Calculated properties

[HSE06] 4H-SiC, As_Si–Cl_C pair, on the hexagonal C and hexagonal Si sites, net moment 0 μB at charge 0 and 1 μB at charge -1 (remark: depends on the cell's size): generalised configuration coordinate offset ΔQ between the 0 and -1 charge states = 1.40 amu^½ Å, largest atom displacement on changing charge state, 0/-1 = 0.24 Å
[PBEsol on r2SCAN geometries] PtAl2 [Fm-3m, No. 225], Na diffusing by the vacancy mechanism, on the Al sublattice, in a pair with one Al vacancy (remark: not checked against measurements; activation energies built on it missed their lab check): migration barrier in all three dimensions = 0.92 eV, maximum saddle-point energy of the dopant-moving jumps, with the lowest dopant–vacancy pair as zero = 0.92 eV
[HISS] monoclinic Ga2O3, S_O–V_O pair, O sites with 3 Ga ligands, mean bond length 1.91 Å, and 3 Ga ligands, mean bond length 1.87 Å, net spin moment 1 μB when the charge is +1 and 0 μB when it is 0, metastable geometry at charge +1 (remark: one charge is never the lowest (negative U); the host also self-traps holes; such values missed their lab check): photon energy of vertical emission on hole capture at charge 0, if radiative = 1.42 eV, vertical optical transition energy for hole ionization at q = +1 = 4.11 eV
[r2SCAN + T-matrix and Boltzmann transport] AlSb [F-43m], S on Sb's site, charge +1, no free-carrier scattering, 1e20 defects/cm³ (remark: this method missed its lab check on dopants that give free carriers; the defect's scattering is probably a little low): average phonon-defect scattering rate at 0.5 THz due to force-constant changes only = 0.0031 ns⁻¹, average phonon-defect scattering rate at 1 THz due to force-constant changes only = 0.086 ns⁻¹, average phonon-defect scattering rate at 1.5 THz due to force-constant changes only = 1.5 ns⁻¹, average phonon-defect scattering rate at 2 THz due to force-constant changes only = 15 ns⁻¹, average phonon-defect scattering rate at 3 THz due to force-constant changes only = 44 ns⁻¹
[RPBE//rev-vdW-DF2] RhCl(PF3)2(ads) → Rh(PF3)2(ads) + Cl(ads) on Rh(211) at a Cl precoverage of 5.6 nm⁻², 1.78 nm² of surface per periodic cell (remark: the saddle has no imaginary mode on a rigid slab; the clean surface's value is doubtful): difference in gas-referenced transition-state energy between the covered and clean surfaces (covered − clean) = 2.05 eV
[r2SCAN molecular dynamics] amorphous SiO2 with 1.4 free OH groups per nm², recoil ejection of Si(OH) from the surface, 20.29 eV of recoil energy imparted along the outward normal to the entire Si(OH) moiety, attached via 3 Si–O bonds with its Si lying 1.05 Å beneath the topmost atom, 1.45 nm² simulation cell, 0 K, single run (remark: a learned potential made the glass): ΔE_pot(t = 90.88 fs) = 13.44 eV, ΔE_pot(t = 126.61 fs) = 14.57 eV
[PBEsol + Kubo-Greenwood] NiAl [Pm-3m, No. 221], randomly placed Cl atoms on Ni sites, concentration 6% on the nickel sublattice, 2.8 per 100 sites overall, frozen ions, orientationally averaged: electrical resistivity in the T → 0 limit = 45.4 μΩ-cm, ratio of residual resistivity ρ0 to defect content = 16 μΩ cm per % of sites
[HSE06 on r2SCAN geometries] a-InGaZnO4 (cooling rate 3 K/ps), H atom (of a hydroxyl; nearest O at 0.974 and 2.02 Å; its O has Zn at 2.10 Å (which has 4 O), In at 2.17 Å (5 O), In at 2.65 Å (6 O)) at interstitial H (charge +1; as a hydroxyl; nearest metals Ga at 2.4 Å, Zn at 2.5 Å, In at 2.6 Å, In at 3.1 Å and Zn at 3.1 Å) (remark: such values missed their lab check, which had only other elements; a learned potential made the glass): ²H C_Q = 0.275 MHz, asymmetry parameter of the nuclear quadrupole interaction = 0.02
[ωB97X-D3(BJ)] pre-reaction complex of the gas-phase protolysis SnCl2 + CH3SH → Sn(CH3S)Cl + HCl, multiplicity: singlet: ΔS(298 K, 1 bar) relative to separated reactants = -151.1 J/(mol K), q_Hirshfeld (first reactant fragment) = -0.25 e
[ωB97X-D3(BJ)] gaseous IrH2(OH)(PF3)3: μ_tot = 1.61 D
[r2SCAN with a full core hole] a-InZnO (In:Zn = 5:1), O atom (of a hydroxyl; neighbours In at 2.18 Å (which has 6 O), In at 2.19 Å (5 O), In at 2.32 Å (6 O); H at 0.983 Å; 0.98 Å from the defect) at interstitial H (charge +1; as a hydroxyl; nearest metals Zn at 2.3 Å, In at 2.4 Å, In at 2.4 Å, In at 2.6 Å and In at 3.7 Å), broadening = 1 eV, energy calibrated to expt. ZnO peak (remark: such values missed their lab check; a learned potential made the glass): oxygen K-edge photoabsorption onset (defined by σ reaching 0.25 Mb) = 533.14 eV, O K-edge XAS intensity-weighted average energy (IWAE, 528–548 eV) = 539.45 eV, energy position of peak 1 of 2 in the O K-edge X-ray absorption near-edge structure = 535.8 eV, energy of the 2nd of 2 peaks in the O K-edge XANES = 540.4 eV
[r2SCAN] Al2Sc [Fd-3m, No. 227], free-standing 1.16 nm thick (110) film, 9 atomic layers, Al-terminated on both sides, T = 300 K, transport along [001] (remark: not checked against measurements): ballistic Landauer conductance per unit width at μ − EF = -0.2 eV = 8.84 G₀/nm, ballistic Landauer conductance per unit width at μ − EF = -0.1 eV = 7.48 G₀/nm, ballistic Landauer conductance per unit width at μ − EF = +0.1 eV = 4.91 G₀/nm, ballistic Landauer conductance per unit width at μ − EF = +0.2 eV = 6.00 G₀/nm
[r2SCAN] GaP [F-43m, No. 216], shear plane (111), shear direction [-1-12], remaining stresses zero: change in volume when sheared to 21% strain = -0.2 %, change in volume when sheared to 24.5% strain = -0.1 %, change in volume when sheared to 28% strain = 0.0 %, change in volume when sheared to 30.2% strain = 0.1 %, change in volume when sheared to 31.5% strain = 0.2 %, change in volume when sheared to 33.2% strain = 0.3 %
[optB88-vdW//rev-vdW-DF2] reaction Ni(CH2CHCH2)(Cp)* → Ni(Cp)* + CH2CHCH2* on Ni/Si-terminated NiSi(111) precovered with 1.7 CH2CHCH2 per nm², 1.16 nm² of surface per periodic cell (remark: the same calculation in rev-vdW-DF2 missed its lab check on clean surfaces' barriers; only an estimate, as no saddle converged): forward barrier Ea,fwd, referenced to the adsorbed reactant = 0.40 eV, apparent activation barrier, referenced to the gas-phase reactant = -1.61 eV
[DD-r2SCAN] beta-Si3N4, Al_Si–O_N pair, on N bonded to 3 Si at 1.73 Å on average, magnetization 0 μB per cell at charge 0 and 1 μB per cell at charge -1 (remark: one charge is never the lowest (negative U); from an extrapolated curve; such values missed their lab check): E_rel (q = -1, from the q = 0 geometry) = 2.43 eV
[HSE06 on r2SCAN geometries] a-GaZnO (Ga:Zn = 2:1), O atom (bonded to 2 Ga and 1 Zn; 3.63 Å from the defect) at interstitial H (charge -1; as a hydroxyl; nearest metals Ga at 2.3 Å, Zn at 2.5 Å, Ga at 2.7 Å, Zn at 2.8 Å and Ga at 2.9 Å) (remark: such values missed their lab check; a learned potential made the glass; metals trap two of the electrons): ¹⁷O quadrupole coupling constant (C_Q) = 3.90 MHz
[HSE06] monoclinic ZrO2 of space group P21/c doped with La at a 3.12% cation-site fraction and H at a 1.56% anion-site fraction, cell and ions relaxed to zero stress, single Zr31LaO63H SQS cell (remark: not checked against measurements): shortest axis of the pseudocubic unit cell = 5.167 Å, second-longest pseudocubic lattice parameter = 5.210 Å, longest edge of the pseudocubic cell = 5.334 Å
[PBEsol] TiO2 (anatase, 16 f.u.) with In on 1 of the Ti sites and 1 Li in interstitial positions, most stable arrangement identified, P1 cell fully relaxed at 0 GPa (remark: not checked against measurements; functionals give different space groups): min. optical phonon freq. at Γ (49 atoms/cell, no NAC) = 60 cm-1, highest Γ-point optical phonon frequency (49-atom cell, without LO-TO splitting) = 813 cm-1
[ωB97X-D3(BJ)] gaseous Co(CO)2(NO)(PMe3)⁺, doublet, cation of: dicarbonyl(nitrosyl)(trimethylphosphine)cobalt: vibrational zero-point energy = 3.785 eV
[HISS] wurtzite GaN [P63mc, No. 186], Ge_Ga–N_i pair, net magnetization 2 μB (q = +2), 1 μB (q = +1) (remark: the pair isn't bound at some charges; such barriers missed their lab check, and real ones can be far lower): Marcus barrier for electron capture in charge state +2 = 0.74 eV, classical h⁺ capture barrier (CCD curve crossing, q_initial = +1) = 0.12 eV, Marcus barrier for hole capture in charge state +1 = 0.09 eV
[r2SCAN+rVV10] Si(111), with one OH on each top Si atom, reaction O-H* + AlMe3 → O-AlMe2* + CH4 (first ligand exchange), calculated in a cell of 1.15 square nanometers (remark: not checked against measurements): energy of adsorption of the unreacted species (exothermic taken as negative) = -1.20 eV, final-state energy with the by-product desorbed, referenced to the isolated reactants = -2.44 eV, reaction energy at the best site found, after byproduct desorption and relative to the separated reactants = -2.51 eV, energy of the adsorbed products relative to the separated reactants, prior to desorption = -2.21 eV
[ωB97X-D3(BJ)] gas-phase oxidative addition Ru(PhEt) + CH4 → RuH(PhEt)(CH3), PhEt: ethylbenzene: Hirshfeld charge of the ruthenium atom in the product = 0.32 e
[RPBE//r2SCAN+rVV10] bare GaAs (001) slab with a c(4×4)β surface reconstruction, reaction H2Se(g) → SeH* + H* (dissociative adsorption) at the two atoms of one dimer (bare As and bare As), at the center dimer of a dimer block, 1.28 nm² supercell (remark: r2SCAN+rVV10 missed its lab check on barriers): Ea from the adsorbed state = 1.10 eV, transition-state energy relative to the separated reactants = 1.19 eV, reverse reaction barrier = 0.20 eV, ΔE‡_overall, largest rise from any state to a subsequent one = 1.19 eV
[r2SCAN] bcc Mo Σ17(530)/[001] symmetric tilt GB with W solute atoms, on Mo sites, solute coverage 1.15 atoms/nm² (remark: the solute's site lies off the boundary plane): d_min(W-Mo) = 2.67 Å, Bader charge qB of the W impurity = -0.16 e, dilation normal to the GB plane relative to the clean GB = 0.00 Å